DFT results

[r²SCAN+rVV10] cubic MgRhScSn (space group F-43m): N(E) within ~0.2 eV of EF = 0.505 states/eV per atom
[LDA] TaRhPtPd (space group I-4m2): N(E) within ~0.2 eV of EF = 0.608 states/eV per atom, Fermi-surface average of vF = 3.786 10⁵ m/s
[AM05] tetragonal Ag₂Al₂La (space group I4/mmm), at 6 GPa: N(E) within ~0.2 eV of EF = 0.623 states/eV per atom
[r2SCAN] tetragonal ScTiZn (space group P4/nmm): N(E) within ~0.2 eV of EF = 0.714 states/eV per atom, ħω_p (directional average) = 2.965 eV, ħω_p,ab = 3.406 eV, intraband plasma frequency ωp (E ∥ c) = 1.778 eV, product of resistivity and electron mean free path, averaged over directions = 17.54 10⁻¹⁶ Ω m², ρ0λ within the basal plane = 13.21 10⁻¹⁶ Ω m²
[LDA] tetragonal AlNTa (space group P4/nmm): N(E) within ~0.2 eV of EF = 0.356 states/eV per atom
[r²SCAN+rVV10] tetragonal CuIr₂Zn₅ (space group I4/mmm), on the lattice of Ni2CuZn5: N(E) within ~0.2 eV of EF = 0.357 states/eV per atom
[HSE12s] hexagonal AlRu₅ (space group P-62m), on the lattice of Cu5Al: N(E) within ~0.2 eV of EF = 0.838 states/eV per atom
[r²SCAN+rVV10] tetragonal CGe₂Pb₂Sn (space group I-4m2), +3.6% shear strain between [001] and [110]: N(E) within ~0.2 eV of EF = 0.231 states/eV per atom, E_strained − E_unstrained = 3.785 meV/atom, shear stress = 1.291 GPa
[vdW-DF-cx] In4SSe (space group C2/m): N(E) within ~0.2 eV of EF = 0.286 states/eV per atom
[LDA] ZrVSi (space group P4/nmm): N(E) within ~0.2 eV of EF = 0.493 states/eV per atom
[HSE06] trigonal MoP₄Ta₂Ti (space group P3m1): N(E) within ~0.2 eV of EF = 0.221 states/eV per atom
[r2SCAN] TiAgGa (space group P4/nmm): N(E) within ~0.2 eV of EF = 0.653 states/eV per atom, ħω_p (directional average) = 3.628 eV, ħω_p,ab = 3.882 eV, intraband plasma frequency ωp (E ∥ c) = 3.058 eV, product of resistivity and electron mean free path, averaged over directions = 13.94 10⁻¹⁶ Ω m², ρ0λ within the basal plane = 11.97 10⁻¹⁶ Ω m²